Computed values

* Rb2LiIrI5Br (Cm): r2SCAN meta-GGA heat of formation -1.21 eV per atom
* MgPb2S3 (Immm, No. 71): MACE-MPA-0 (machine-learned potential) volume 24.1 Å³/atom
* wurtzite carborundum: r²SCAN+D4 frequency of the lowest Γ-point optical mode (negative values denote imaginary frequencies) 270.6 cm⁻¹, mean electronic dielectric constant ε∞ 6.569, zero-frequency electronic refractive index (directional average) 2.563, refractive index difference ne − no 0.066; vs experimental value: electronic permittivity 6.51 (2H, in the basal plane), refractive index 2.6686 (2H, at 500 nm); SiC (moissanite, P63mc): size of the birefringence 0.043 (synthetic)
* HgMg4SSe4 (R3m, No. 160): r2SCAN meta-GGA harmonic mean of the directional hole effective masses 0.378 mₑ